First-principles data

r2SCAN meta-GGA gives the (11-20) facet of ZnBaGe (space group P6_3/mmc) (6.6 Å thick layer) a specific surface energy of 0.84 J/m2.
DFT (PBEsol) gives P incorporated on the Te sublattice (next to 1 Cd, 1 Pb and 4 Sn) in SnCdPb2Te4 (space group P4mm) (sublattice concentration 1/16) a density of states N(E) averaged over approximately EF ± 0.4 eV of 0.285 states/eV per atom.
DFT (PBEsol) predicts that NbTaCr2C4 (space group R-3m) has a density of states N(E) averaged over approximately EF ± 0.2 eV of 0.601 states/eV per atom, a spin polarization around the Fermi energy of 36.41 %, a G_VRH of 182.6 GPa, a polycrystalline Young's modulus (Hill) of 452.2 GPa, a stiffness matrix element C11 of 507.1 GPa and a stiffness matrix element C12 of 180.7 GPa.
r2SCAN meta-GGA gives Pb2SnSSe2 (space group P-3m1) (remark: doubtful: the gap is so narrow that the bands may be inverted) an electron effective mass of 0.12 m₀.
HSE06 hybrid DFT predicts that the (110) surface of Nb4N5 (space group I4/m) (14.5 Å film) has a density of states N(E) averaged over approximately EF ± 0.2 eV of 0.135 states/eV per atom.
HSE06 hybrid DFT predicts that Si incorporated on the Zn sublattice in zinc tungstate (ZnWO4) (space group P2/c) (sublattice concentration 1/4) has an energy of substitution of 0.40 eV.
PBEsol+DMFT gives CoCr15 (space group Pm-3m) a largest long-lived d-shell local moment in the paramagnetic state of 1.019 Bohr magnetons and a maximum short-time (τ = 0) d-shell moment of 2.117 Bohr magnetons.
OFR2 predicts that ordered Zr0.5Ti0.5N (space group P4mm) has a density of states N(E) averaged over approximately EF ± 0.4 eV of 0.405 states/eV per atom.
r2SCAN meta-GGA predicts that calcium pyroniobate (Ca2Nb2O7) (space group C2/m) has a calculated maximum gap around the Fermi energy of 4.594 eV and a calculated highest occupied to lowest unoccupied eigenvalue gap of 4.594 eV. In the lab, Ca2Nb2O7 (phase not stated) shows a band gap of 4.3 eV (powder).
r2SCAN meta-GGA predicts that Cd substituting for Nb in fergusonite LaNbO4 (space group C2/c) (1 in 4) (remark: doubtful: it includes the strain energy of another functional's geometry) has an energy of substitution of 12.43 eV.
vdW-DF3-opt2 predicts that a (010) film of VMo3 (about 9 Å thick ({110} on the underlying cubic axes), with Ti for the outermost V) has a WF of 4.80 eV.
r2SCAN meta-GGA predicts that the (110) facet of Au2Ni (space group I4/mmm) (10.0 Å thick layer) has a density of states N(E) averaged over approximately EF ± 0.2 eV of 1.157 states/eV per atom.
MACE-MPA-0 (machine-learned potential) predicts that ReAgKBrCl5 (space group P1) has a volume of 31.5 Å³ per atom.
HSE06 hybrid DFT predicts that antiperovskite InNi3N has a density of states N(E) averaged over approximately EF ± 0.4 eV of 0.200 states/eV per atom.
DFT (PBEsol) predicts that the (010) surface of Cs2Li3I5 (space group C2/m) (7.0 Å film) has a conduction band minimum below the vacuum level of 1.79 eV.
r2SCAN meta-GGA predicts that neutral O in an interstitial position in Ni3Rh3Nb2 (space group Pmmm) (32 atoms/cell) has a largest displacement of a host atom of 0.113 Å.
SevenNet-0 (machine-learned potential) predicts that a neutral Bi self-interstitial in BiLaNa2Te4 (space group P2/m) (32-atom supercell, elemental reference states) (remark: doubtful) has a formation enthalpy of 1.25 eV.
DFT (PBEsol) gives Cd2RbKF6 (space group Fm-3m) an average high-frequency dielectric constant of 2.399, a directionally averaged long-wavelength refractive index of 1.549 and a Δn (ne − no) of 0.000.
DFT (PBEsol) predicts that a neutral vacancy on the Sb sublattice (next to 10 Ti) in AuTi10Sb5 (space group C2) (32-atom supercell, elemental reference states) has a formation enthalpy of 4.23 eV.
r²SCAN+D3(BJ) predicts that Cl incorporated on the S sublattice (site 1 of 4) in Sn3TaS8 (space group P2/m) (sublattice concentration 1/16) has a density of states N(E) averaged over approximately EF ± 0.4 eV of 0.287 states/eV per atom.
SG4 predicts that a neutral Cu self-interstitial in AlCuMg14 (space group P-6m2) (48-atom supercell, elemental reference states) (remark: doubtful: it includes the strain energy of another functional's geometry) has a formation enthalpy of 0.29 eV.
DFT (PBEsol) predicts that the (001) surface of FeAs4 (space group C2/m) (9.3 Å film) has a specific surface energy of 1.26 J/m2.
r2SCAN meta-GGA gives Ag substituting for Au in Nb3Au2 (space group I4/mmm) (1 in 10) an energy of substitution of 0.69 eV.
WC predicts that Zn incorporated on the Al sublattice (site 2 of 2) in Al4BaO7 (space group C2/c) (sublattice concentration 1/8) has a net spin magnetisation per cell of 1 Bohr magnetons and a maximum spin magnetic moment on a single atom of 0.219 Bohr magnetons.